Calculated properties

## Br3CsLi2 (No. 115)
AM05 results
remark: doubtful
hole conductivity effective mass (directional harmonic mean): 1.832 m_e

## C18H12N4 (P-1), at 1.5 GPa
HISS results
remark: doubtful
hole conductivity effective mass (directional harmonic mean): 0.633 m_e

## C7H8O2Se (No. 2)
r2SCAN+D3(BJ) results
remark: doubtful
hole conductivity effective mass (directional harmonic mean): 2.639 m_e

## C7H5BrS2 (No. 4)
r2SCAN results
hole conductivity effective mass (directional harmonic mean): 2.516 m_e

## SiGe7 (P-4m2), at 6 GPa
LDA results
remark: doubtful: the gap is so narrow that the bands may be inverted
hole conductivity effective mass (directional harmonic mean): 0.090 m_e

## As5P, atomically thin sheet
PBEsol results
remark: doubtful: the gap is so narrow that the bands may be inverted
hole conductivity effective mass (directional harmonic mean): 0.132 m_e

## C10H24Cu2N4O8 (No. 2), at p = 1 GPa
rev-vdW-DF2+U results
remark: not the ground state; doubtful
hole conductivity effective mass (directional harmonic mean): 2.668 m_e

## C4H7BrAtNS2 (No. 9)
r2SCAN results
remark: doubtful
hole conductivity effective mass (directional harmonic mean): 5.246 m_e

## S2Sc2Se (No. 166)
SCAN results
hole conductivity effective mass (directional harmonic mean): 0.941 m_e

## Al2Ga3InN6 (No. 146), (11-20) biaxial strain, ε_∥ = -3%, ε_⊥ = 0
PBEsol results
hole conductivity effective mass (directional harmonic mean): 0.600 m_e
strain energy per atom: 30.45 meV/atom
average in-plane stress (tensile positive): -14.58 GPa

## C22H18N4O6S2 (P21/c), +1% uniaxial strain along [100]
rVV10 results
hole conductivity effective mass (directional harmonic mean): 3.724 m_e
strain energy per atom: 0.107 meV/atom
uniaxial tensile stress (negative in compression): 0.327 GPa

## K4CuAgSbBi (Cm), +0.5% uniaxial strain along [001]
EV93 results
hole conductivity effective mass (directional harmonic mean): 1.557 m_e

## CdO6V2 (No. 162)
PBEsol results
hole conductivity effective mass (directional harmonic mean): 0.829 m_e

## PbGe4SiN8 (I-4)
SCAN results
remark: doubtful
hole conductivity effective mass (directional harmonic mean): 1.435 m_e

## As2TeZn (No. 160)
BEEF-vdW results
remark: doubtful: the gap is so narrow that the bands may be inverted
hole conductivity effective mass (directional harmonic mean): 0.252 m_e

## InAl2GaP3Sb (Ima2)
PBEsol results
hole conductivity effective mass (directional harmonic mean): 0.215 m_e
total energy with respect to the Pm-ordered phase: -5.217 meV/atom

## Bi2O10S3 (No. 15), keeping the Bi2Se3O10 lattice
r2SCAN results
remark: doubtful
hole conductivity effective mass (directional harmonic mean): 3.700 m_e

## Al5Sb3Se3 (Pmm2), +2.4% uniaxial strain along [010]
r2SCAN results
hole conductivity effective mass (directional harmonic mean): 0.287 m_e
strain energy per atom: 3.667 meV/atom
uniaxial tensile stress (negative in compression): 1.707 GPa

## C4HfSiZr2 (No. 156), at p = 10 GPa
r2SCAN results
remark: doubtful
hole conductivity effective mass (directional harmonic mean): 1.134 m_e

## BiSe2 (No. 2)
GAM results
hole conductivity effective mass (directional harmonic mean): 0.367 m_e

## LiTiPtGa (F-43m)
LDA results
remark: doubtful
hole conductivity effective mass (directional harmonic mean): 1.081 m_e

## CuCa2GaTe4 (I-42m)
vdW-DF-cx results
hole conductivity effective mass (directional harmonic mean): 1.109 m_e

## LiLu2NbO6 (No. 14), biaxial ε_∥ = -1.6%, (010) plane
r2SCAN+SOC results
remark: doubtful
hole conductivity effective mass (directional harmonic mean): 3.094 m_e

## CaMnF6 (Fm-3m)
vdW-DF-C09 results
remark: doubtful
hole conductivity effective mass (directional harmonic mean): 5.774 m_e

## CrF6Pt (No. 2), keeping the CuPtF6 lattice
PBEsol results
remark: doubtful: the gap is so narrow that the bands may be inverted
hole conductivity effective mass (directional harmonic mean): 1.677 m_e

## h-O3W (No. 191), +2.25% shear, axes [1-100] and [0001]
AM05 results
remark: doubtful
hole conductivity effective mass (directional harmonic mean): 1.839 m_e

## Be2Cd3Se5 (No. 44)
mBEEF results
hole conductivity effective mass (directional harmonic mean): 0.391 m_e

## CaMgPH (R-3m), -1% biaxial strain in the (0001) plane
r2SCAN results
hole conductivity effective mass (directional harmonic mean): 0.426 m_e
strain energy per atom: 1.736 meV/atom
average in-plane stress (tensile positive): -1.413 GPa

## Al2AsGa4Sb5 (No. 5), biaxial ε_∥ = +0.5%, (001) plane
PBEsol results
hole conductivity effective mass (directional harmonic mean): 0.071 m_e
strain energy per atom: 0.361 meV/atom
average in-plane stress (tensile positive): 0.510 GPa

## Bi4CsTe6 (No. 12)
r2SCAN results
hole conductivity effective mass (directional harmonic mean): 0.185 m_e

## Br6IRb (No. 166)
LAK results
remark: doubtful: it relaxed to a cell whose proportions differ from the given one's by over 8%
hole conductivity effective mass (directional harmonic mean): 0.193 m_e
median optical transition energy E_med: 1.728 eV

## Mo3S4Se2 (No. 8), at p = 4 GPa
r2SCAN+D3(BJ) results
hole conductivity effective mass (directional harmonic mean): 0.634 m_e